{"formula": "beta-Ga2O3", "case": "S at the O position, charge +1, spin 1/2, on the O site with 3 Ga at a mean 1.91 Å, about C1 symmetry, nucleus: O with 3 Ga at 1.87 to 2.06 Å, 2.54 Å from the atom with the most spin", "xc": "HSE06", "remark": "this charge is never the stable one", "site-projected net spin of p character (PAW sphere) [electrons]": 0.224}
{"formula": "monoclinic HfO2", "case": "S–S defect pair (S_O–S_O), charge +1, spin 1/2, on the O site with 3 Hf at a mean 2.08 Å and the O site with 3 Hf at a mean 2.08 Å, about C1 symmetry, nucleus: O with 3 Hf at 2.08 to 2.12 Å, 2.6 Å from the atom with the most spin", "xc": "HSE06", "remark": "this charge is never the stable one", "site-projected net spin of p character (PAW sphere) [electrons]": 0.032}
{"formula": "HfSiO4", "sg": "I41/amd", "case": "La–vacancy defect pair (La_Hf–v_O), charge +2, spin 1/2, about C1 symmetry, nucleus: O with 1 Si at 1.60 Å, 1 Hf at 2.13 Å and 1 La at 2.43 Å, 2.41 Å from the atom with the most spin", "xc": "HSE06", "remark": "the defect's images may have set the spin's place", "site-projected net spin of p character (PAW sphere) [electrons]": 0.082}
{"formula": "BN", "sg": "F-43m", "case": "Si on B's site next to interstitial H, charge +1, spin 1/2, about C3v symmetry, nucleus: N with 4 B at 1.57 Å, 3.16 Å from the atom with the most spin, mean of 3 alike", "xc": "HSE06", "remark": "this charge is never the stable one", "site-projected net spin of p character (PAW sphere) [electrons]": 0.001}